[r2SCAN+U] NiVO5P (C2/c): spin polarisation of a current along its best direction = 0.0 %, largest altermagnetic splitting = 0.00 eV, mean altermagnetic splitting = 0.000 eV
[DFT (r2SCAN)] MnAsO4 (manganese(III) arsenate) (C2/c): spin polarisation of a current along its best direction = 0.0 %, largest altermagnetic splitting = 0.00 eV, mean altermagnetic splitting = 0.000 eV, lead of the best altermagnetic order over the best other = -8.2 meV per magnetic atom
[DFT (r2SCAN)] Cu3(PO4)2 (copper phosphate) (P-1): spin polarisation of a current along its best direction = 0.0 %, largest altermagnetic splitting = 0.00 eV, mean altermagnetic splitting = 0.000 eV
[DFT (r2SCAN)] SrFe2OS2 (Pmmn): spin polarisation of a current along its best direction = 0.0 %, largest altermagnetic splitting = 0.00 eV, mean altermagnetic splitting = 0.000 eV, lead of the best altermagnetic order over the best other = -8.6 meV per magnetic atom
[r2SCAN+U] manganese iron chloride Mn2FeCl6 (P-31m): spin polarisation of a current along its best direction = 0.0 %, largest altermagnetic splitting = 0.00 eV, mean altermagnetic splitting = 0.000 eV
[DFT (r2SCAN)] lanthanum cobalt oxide La2Co2O5 (Ima2): spin polarisation of a current along its best direction = 0.0 %, largest altermagnetic splitting = 0.00 eV, mean altermagnetic splitting = 0.000 eV, lead of the best altermagnetic order over the best other = -14.3 meV per magnetic atom
[r2SCAN+U] MnCrF5 (C2/c): spin polarisation of a current along its best direction = 0.0 %, largest altermagnetic splitting = 0.00 eV, mean altermagnetic splitting = 0.000 eV, lead of the best altermagnetic order over the best other = -1.9 meV per magnetic atom
[r2SCAN+U] titanium technetium oxide TiTcO4 (P21/c): spin polarisation of a current along its best direction = 0.0 %, largest altermagnetic splitting = 0.00 eV, mean altermagnetic splitting = 0.000 eV, lead of the best altermagnetic order over the best other = -84.7 meV per magnetic atom